Computed values

PBEsol gives RbLi₂YCl₆ (space group #148) (pressurized to 2 GPa) a lowest optical phonon frequency at Γ (imaginary shown as negative) of 53.86 cm⁻¹, a mean high-frequency relative permittivity of 2.742, a zero-frequency electronic refractive index (directional average) of 1.656 and a birefringence Δn (ne − no) of -0.098.

MGGAC gives CoPdGe4 (space group R-3m) (-3% biaxial strain in the (0001) plane, other dimensions held) an average DOS within approximately ±0.2 eV of the Fermi level of 0.265 states/eV per atom.

PBEsol gives Al2CO (space group I-42d) a directionally averaged hole effective mass (harmonic mean) of 1.274 m_0, a polycrystalline shear modulus in the Voigt-Reuss-Hill approximation of 77.97 GPa, a modulus of elasticity (Hill average) of 201.2 GPa, an elastic tensor component C11 of 197.3 GPa and an elastic tensor component C12 of 148.3 GPa.

MACE-MPA-0 (machine-learned potential) gives Mg₂Si₃GeO₁₀ (space group #2) a polycrystalline shear modulus in the Voigt-Reuss-Hill approximation of 91.53 GPa, a modulus of elasticity (Hill average) of 230.9 GPa, a Poisson's ratio (Hill) of 0.261, a polycrystalline longitudinal sound velocity of 8.771 km s⁻¹, a polycrystalline transverse sound velocity of 4.987 km s⁻¹ and a Debye temperature from elastic constants of 758.4 K.

r²SCAN gives La₃NiAg₂ (space group #123) an elastic tensor component C33 of 77.45 GPa, an elastic tensor component C44 of 3.01 GPa, a Poisson's ratio (Hill) of 0.434, a polycrystalline longitudinal sound velocity of 3.021 km s⁻¹, a polycrystalline transverse sound velocity of 1.030 km s⁻¹ and a Debye temperature from elastic constants of 118.2 K.

r²SCAN predicts that WCu2Ag (space group P4/mmm) has a density ρ of 12.40 g/cm3, a ⟨dNN⟩ of 2.689 angstrom, a lattice parameter a of 2.695 angstrom, a c of 7.725 angstrom and an average distance from the Cu site to its 12 nearest neighbors of 2.707 angstrom.

LDA predicts that HfPtSSe₃ (space group #6) (remark: doubtful: the gap is so narrow that the bands may be inverted) has a directionally averaged hole effective mass (harmonic mean) of 0.522 m_0.

SG4 predicts that SrLa₂Au (space group #99) has an atomic volume of 32.5 A^3/atom.

HSE06 predicts that Cs₂Sn₂Cl₅I (space group #38) ((001)-plane biaxial strain: +2%, cell clamped out of plane) has a ⟨dNN⟩ of 2.928 angstrom, a shortest Cs–neighbor distance in the first coordination shell of 3.605 angstrom and a maximum first-shell bond length around cesium of 3.987 angstrom.

MACE-MPA-0 (machine-learned potential) gives Ru3Ni3Ge2Si (space group P-62m) an elastic tensor component C44 of 110.6 GPa, a Poisson's ratio (Hill) of 0.329, a polycrystalline longitudinal sound velocity of 5.711 km s⁻¹, a polycrystalline transverse sound velocity of 2.881 km s⁻¹ and a Debye temperature from elastic constants of 411.9 K.

SCAN predicts that NaIn₂GaBr₄ (space group #10) (lattice parameters set to NaIn₂GaI₄ values) has a calculated band gap Eg of 2.29 eV.

rev-vdW-DF2 predicts that Ta₄GeSn₃ (space group #215) (remark: without LO-TO splitting) has a highest Γ-point phonon frequency of 234 cm⁻¹.

BLYP+D3 gives KBa₂SbO (space group #123) a directionally averaged hole effective mass (harmonic mean) of 0.191 m_0.

PBEsol gives magnesia ((110)-plane biaxial strain: +2.4%) a calculated band gap Eg of 4.18 eV. Measurements on unstrained MgO (rock salt, Fm-3m) find a band gap of 7.7 eV.

PBEsol gives Pb4SnTe5 (space group R-3m) (-3% biaxial strain in the (0001) plane, other dimensions held) (remark: without LO-TO splitting) a highest Γ-point phonon frequency of 141 cm⁻¹.

HSE06 gives HfNb2CN2 (space group I4mm) an average DOS within approximately ±0.2 eV of the Fermi level of 0.241 states/eV per atom.

PBE0 gives Pb₃Zn₂Se₂Te₃ (space group #160) a calculated band gap Eg of 1.42 eV.

PBEsol predicts that Ga3Al5As8 (space group P3m1) (remark: without LO-TO splitting) has a highest Γ-point phonon frequency of 379 cm⁻¹.

HSE06 gives calcium hexafluoroplumbate (space group #225) (pressurized to 4 GPa) (remark: doubtful: the k-points may have missed a band edge, or a crossing of bands) a calculated band gap Eg of 6.35 eV.

r²SCAN gives RbBrF₂ (space group #194) ((0001)-plane biaxial strain: +2%, cell clamped out of plane) (remark: without LO-TO splitting) a highest Γ-point phonon frequency of 497 cm⁻¹.

PBEsol predicts that Mg3Hf2Zr4In3 (space group P-1) has a calculated band gap Eg of 0.00 eV.

SCAN+rVV10 predicts that In2Bi2S5 (space group P-3m1) (on the lattice of In2Bi2Se5) has a calculated band gap Eg of 0.00 eV.

r²SCAN predicts that Ge₂Al₃GaO₈ (space group #1) has a mean high-frequency relative permittivity of 3.204 and a zero-frequency electronic refractive index (directional average) of 1.790.

HSE06 gives tetragonal yttrium dicarbide ((001)-plane biaxial strain: -2%) a lowest optical phonon frequency at Γ (imaginary shown as negative) of 367.4 cm⁻¹.